Calculated properties

Task: estimate the r2SCAN on HSE06 geometries result for interstitial H in h-BN in P63/mmc (at the measured lattice, charge 0, spin 1/2, about C3v symmetry, nucleus: N with 3 B at 1.44 to 1.48 Å, 2.13 Å from the atom with the most spin, mean of 3 alike) (remark: this charge is never the stable one).
Answer: e²Qq/h (¹⁴N) 0.60 MHz and net spin within the atom's Voronoi cell 0.115 electrons